Task: estimate the HSE06 ΔSCF on r2SCAN+rVV10 geometries result for an O atom (bonded to C, and to Si of the surface) of intact adsorbed benzaldehyde on dehydrated amorphous SiO$_2$ surface exposing strained silicon atoms and bearing 1.4 free OH groups per square nanometer (θ = 0.69 nm⁻²) (remark: its lab check passed, but had no case like this; one small patch, and a learned potential made the glass; the surface is metastable, as it has a lower form; at best metastable, as a reacted form is lower).
Answer: O 1s binding energy (referenced to the vacuum level of the adsorbate-free surface, calibrated to one measured line) 539.36 eV and O 1s core-level shift with respect to the substrate line 1.20 eV

Q: What does PBEsol ΔSCF on r2SCAN+rVV10 geometries give for hydroxylated m-HfO$_2$($\bar{1}$11) with 2.3 terminal OH, 2.3 bridging OH and 2.3 H$_2$O per nm² (remark: its lab check passed, but had no case like this)?
A: The O 1s binding energy (interior line, about 5 Å deep, referenced to the vacuum level, calibrated to one measured line) is 534.89 eV.

Task: estimate the HSE06 ΔSCF on r2SCAN+rVV10 geometries result for an O atom (bonded to Mo) of intact adsorbed MoOCl4 on a-Al$_2$O$_3$ with OH coverage of 7.2 nm⁻² (θ = 0.90 nm⁻²) (remark: its lab check passed, but had no case like this; one small patch, and a learned potential made the glass; the surface is metastable, as it has a lower form; less sure, as electrons probably drifted into a level that the hole pulls down).
Answer: O 1s binding energy (referenced to the vacuum level of the adsorbate-free surface, calibrated to one measured line) 537.24 eV and O 1s core-level shift with respect to the substrate line 1.25 eV